- PtCo$_{3}$GeSi$_{3}$ (space group No. 146), same cell size and shape as Co$_{3}$NiGeSi$_{3}$: PET-OMat-S (machine-learned potential) (remark: without LO-TO splitting) ω$_{max}$(Γ) 423 1/cm
- ordered GaTe$_{0.5}$Se$_{0.5}$ (space group No. 160): optB88-vdW (remark: without LO-TO splitting) ω$_{max}$(Γ) 287 1/cm
- intermetallic Pd$_{3}$FeZn$_{2}$ (space group No. 123), same cell size and shape as Pd$_{3}$FeCu$_{2}$: DFT (PBEsol) (remark: without LO-TO splitting) ω$_{max}$(Γ) 231 1/cm
- Cu2HgGeTe2SSe (space group Cm), -2.4% uniaxial strain along [001]: r2SCAN meta-GGA (remark: without LO-TO splitting) ω$_{max}$(Γ) 328 1/cm
- CsCl-type rhodium aluminide, ε$_{biax}$ = +2% in the (111) plane, all other strains zero: r2SCAN meta-GGA (remark: without LO-TO splitting) ω$_{max}$(Γ) 283 1/cm
- Ru2NiGa (space group P4/mmm): PET-OMat-S (machine-learned potential) (remark: without LO-TO splitting) ω$_{max}$(Γ) 264 1/cm
- Ti4C2AsP (space group P-6m2): PET-OMAD-S (machine-learned potential) (remark: without LO-TO splitting) ω$_{max}$(Γ) 597 1/cm
- B20 rhenium monosilicide: MACE-MPA-0 (machine-learned potential) (remark: without LO-TO splitting) ω$_{max}$(Γ) 441 1/cm